First-principles data

When one Ga atom replacing one Si atom at the (0001)-plane stacking fault SF(4,1) in SiC in P63mc (4H, Zhdanov symbol read toward the Si-face, q = -1, referenced to its hexagonal site in bulk on the low-energy side of the polar stacking fault) is calculated with r²SCAN (VASP) (remark: not checked against measurements; uncertain by about 0.005 eV from the potential step across the fault), the site energy ΔE in a cubic stacking environment, 0.3 Å from the centre of the planar defect towards the cation-terminated face is 0.018 eV, the E_site (cubic stacking, 2.2 Å from the fault midplane toward the anion face) is 0.085 eV, the segregation energy in a hexagonally stacked layer 2.8 Å from the fault centre towards the cation face is -0.063 eV, the E_site (cubic stacking, 4.7 Å from the fault midplane toward the anion face) is 0.131 eV and the E_site (cubic stacking, 9.8 Å from the fault midplane toward the anion face) is 0.125 eV.
When *Mo(NO) → *Mo + *NO on Mo(110) is calculated with harmonic transition-state theory on r²SCAN+rVV10//rev-vdW-DF2 (remark: the same calculation in rev-vdW-DF2 missed its lab check on barriers; a ligand is bound by another atom than usual), the log10 k_fwd (s⁻¹) at 200 °C is 7.1, the log10 k_fwd (s⁻¹) at 300 °C is 8.2 and the log10 k_fwd (s⁻¹) at 400 °C is 8.9.
When an F atom (bonded to 3 Rh of the surface; one of 2 alike) of reacted XeF2 (split into Xe (on Rh) and 2 × F (on Rh)) on bare Rh(111) (coverage 1.01 per nm²) is calculated with r²SCAN ΔSCF on r²SCAN+rVV10 geometries (remark: not checked against measurements; other products may be lower), the ΔBE(F 1s) vs. F bonded to Xe in XeF2(g) (adsorbate-free surface work function Φ added) is -3.48 eV, the F 1s XPS shift due to initial-state effects, relative to Xe-bound F in XeF2 vapor, after adding the work function of the surface without adsorbate is -0.03 eV and the final-state relaxation contribution to the F 1s chemical shift from fluorine bonded to xenon in the free XeF2 molecule, vacuum-referenced by adding the adsorbate-free surface's work function is -3.45 eV.
When the reaction CH2CCC* + O* → CHCCC* + OH* on the Ru(0001) surface is calculated with rev-vdW-DF2 (remark: not checked against measurements), the ΔE_rxn (species adsorbed separately) is 0.61 eV.
We ran r2SCAN on interstitial F next to interstitial H (F_i–H_i) in m-HfO2 (charge +1, C1 symmetry, atom: the defect's H, with 1 O and 1 Hf as neighbours) and found that its on-site force constant along the stiffest axis (all other atoms fixed) is 44.4 eV/Å², its on-site force constant along the intermediate principal axis (all other atoms fixed) is 2.79 eV/Å², its on-site IFC (softest axis, other atoms fixed) is 2.41 eV/Å² and its decrease in harmonic zero-point energy on replacing hydrogen with deuterium is 91 meV.
We ran r2SCAN on As on In's site in zinc-blende InP in F-43m (charge 0) and found that its P Bader charge averaged over 4 atoms located 2.5 Å from the center of the defect is -0.72 e, its net Bader charge of one indium atom located 4.1 Å from the centre of the defect is 0.82 e and its In Bader charge averaged over 10 atoms located 4.2 Å from the center of the defect is 0.82 e.
When a Ga atom (bonded to 4 O; 3.73 Å from the defect) at an O vacancy holding one H (charge +1; as H on metal; the missing O was bonded to 1 Ga and 2 Zn; nearest metals Ga at 1.7 Å, Zn at 2.0 Å, Ga at 3.0 Å, Zn at 3.1 Å and Ga at 3.7 Å) in InGaZnO4 in a low-density amorphous state at 5.53 g/cm³ is calculated with LAK on r²SCAN geometries (remark: such values missed their lab check; a learned potential made the glass), the quadrupole interaction constant C_Q of the ⁷¹Ga nucleus is -17.1 MHz.
When Zn incorporated on the Ni sublattice next to a vacancy on the Ni sublattice (Zn_Ni–V_Ni) in MnP-type NiSi in Pnma (ground-state configuration along the migration path) is calculated with RPBE (remark: a rival form or path lies close; not checked against measurements), the P_min, lowest principal value of the elastic dipole tensor P_ij (P > 0 for expansion) is -0.9 eV, the second-largest principal component of the elastic dipole tensor (positive if the defect expands the lattice) is 0.7 eV and the highest principal component of the elastic dipole tensor, P_max (positive for expansion of the host) is 2.8 eV.
When Pt5HgP in P4/mmm (r2SCAN structure) is calculated with HSE06, the ρλ along the a axis at constant λ is 15.7 ×10⁻¹⁶ Ω m², the ρλ along the c axis at constant λ is 19.0 ×10⁻¹⁶ Ω m² and the product of bulk resistivity and electron mean free path ρ_0λ (constant λ, conductivity averaged over directions) is 16.7 ×10⁻¹⁶ Ω m².
When MgCp2 adsorbed on α-cristobalite SiO2(101) with 2.4 OSiMe3 and 2.4 OH per nm² (coverage 0.61 per nm², intact) is calculated with RPBE-D3//r²SCAN+rVV10 (remark: not checked against measurements; one of several forms of this termination), the adsorbate binding energy E_b (more negative = stronger binding) is -0.49 eV.
We ran optB88-vdW//r²SCAN+rVV10 on the reaction O-H* + MoCp2H2 → O-MoH2(C5H5)* + CpH (MoCp2H2 = bis(cyclopentadienyl)dihydridomolybdenum) at a full inhibitor layer of acetylacetone (enol) (bound by Hacac + OH* → C5H7O2* + H2O; 3.6 per nm²) on amorphous Al2O3 with 7.2 OH per nm² (1.11 nm² cell) (remark: not checked against measurements; from a constrained structure, not a true saddle; one patch of a glass that a learned potential made; the slab has a lower form) and found that its TS energy relative to separated reactants is 4.03 eV, its activation energy from the adsorbed state is 4.83 eV and its ΔE_TS, inhibited minus uninhibited surface, each at its best site is 3.71 eV.
We ran PBEsol on polar o-HfO2 with 3.12% of the cations replaced by Sn (zero external stress, one Hf31SnO64 SQS supercell, one domain, index 1 for the long axis and 3 for the polar axis, pointing along P relative to fluorite) (remark: not checked against measurements) and found that its elastic stiffness C11 is 381 GPa, its elastic stiffness C22 is 397 GPa, its elastic stiffness C33 is 387 GPa, its elastic stiffness C23 is 130 GPa, its elastic stiffness C13 is 113 GPa and its elastic stiffness C12 is 149 GPa.
We ran ωB97M(2)//PBE0-D3(BJ) on the gas-phase reaction SnMe3(NHEt) → SnMe3 + NHEt (remark: not checked against measurements) and found that its bond dissociation enthalpy at 298 K is 298.8 kJ mol⁻¹.
We ran ωB97M-V//ωB97X-D3(BJ) on the gas-phase dissociation AsH2(OMe)⁺ → AsH(OMe)⁺ + H (remark: not checked against measurements) and found that its dissociation energy at 0 K is 1.69 eV.
We ran HSE06 on r²SCAN+rVV10 geometries on a free-standing (210) film of 3 cation layers cut from antipolar orthorhombic (Pbca) ZrO2 (indexed on a 10.1 × 5.3 × 5.1 Å cell, bare) (remark: not checked against measurements; it may have no barrier to the lower form; only metastable; the k-mesh can miss a band edge) and found that its bulk-based electron affinity of the surface with the higher vacuum level is 1.48 eV and its electron affinity (EA) based on the bulk conduction band edge, on the side where the vacuum level is lower is 1.22 eV.
When Ge at a substitutional site next to interstitial N (Ge_Si–N_i) in Si-I (charge 0, spin 1/2, about Cs symmetry, nucleus: Si with 1 N at 1.77 Å and 4 Si at 2.33 to 2.66 Å, 2.66 Å from the atom with the most spin) is calculated with HSE06 (remark: rough, as it's sensitive to the k-mesh; the isotropic part lacks core polarization), the isotropic ²⁹Si hyperfine parameter A_iso is -18.2 MHz and the anisotropic HF interaction constant b for ²⁹Si (defined by A∥ = a + 2b) is -1.72 MHz.
When a Si atom (bonded to 4 Si at 2.36 Å; 8.0 Å into the Si from the interface) in a stack of SiO2/Si(111) is calculated with HSE06 (remark: one small model of the interface), the IAO-derived net atomic charge q(Si) in the ground state is 0.00 e.
We ran r2SCAN on O on N's site in a stack of amorphous ZrO2 between TiN(001) electrodes (in the electrode's outer plane at interface 1, at a site bonded to 5 Ti, 8.6×10¹³ per cm²) (remark: one site in one model) and found that its shortest bond length of the O atom, to Ti is 2.13 angstrom and its Bader effective charge of the O atom (negative = electrons gained) is -1.41 e.
When Cu on Ti's site in rutile TiO2 in P42/mnm (charge +2, spin 5/2, about C1 symmetry) is calculated with HSE06 (remark: a lower, rearranged state exists), the total spin population on the Cu atoms is 1.10 electrons, the total spin population on the O atoms is 4.03 electrons and the total spin population on the Ti atoms is -0.13 electrons.
When HBr adsorbed on bare wurtzite ZnO(10-10) (coverage 0.75 per nm², reacted: split into Br (on Zn) and H (on O), 1 Br-H bond opened) is calculated with r²SCAN+rVV10 (remark: not checked against measurements; other products may be lower), the reactive adsorption energy from the gas (negative if exothermic) is -2.44 eV.
When the gas-phase reaction NiBr2 + SiH4 → NiHBr + SiH3Br is calculated with PBE0-D3(BJ) (remark: not checked against measurements; the saddle lies below the separated products; oxidative addition wasn't searched), the one-step activation enthalpy at 298 K relative to the separated reactants is 49.6 kJ mol⁻¹ and the entropy of activation at 298 K and 1 bar (elementary step, from separated reactants) is -109 J/(mol K).
When hydrolytic cleavage of the silicon–oxygen bond of the low-k organosilicate model compound Si(CH3)3-OSiH3 by H3O⁺ in aqueous acid (reactants plus 3 explicit H2O, etchant conc. 1 M, direct non-adduct route) is calculated with PBE0-D3(BJ)/SMD//B3LYP-D4 (remark: this method missed its lab check; the change with temperature is unreliable; probably too high, as the hydronium must stay beside the bond), the per-bond log10 TST rate (rate in s⁻¹) for 1 M etchant at T = 80 °C is -3.0 and the per-bond log10 TST rate (rate in s⁻¹) for 1 M etchant at T = 160 °C is -1.5.
When gaseous AlCl2(NHMe) (name: dichloro(methylamido)aluminium) is calculated with ωB97X-D3(BJ), the Al–Cl interatomic distance (central atom to ligand) is 2.081 angstrom, the R_Al–N is 1.748 angstrom, the angle subtended at Al by two Cl atoms is 120 degrees and the θ_Cl-Al-N is 120 degrees.
We ran CCSD(T)//ωB97X-D3(BJ) on the production of NH2⁻ plus SnCl2(NH2) by dissociative attachment of a free electron to vapor-phase SnCl2(NH2)2 (remark: not checked against measurements) and found that its thermodynamic threshold (T = 0 K) is 2.40 eV.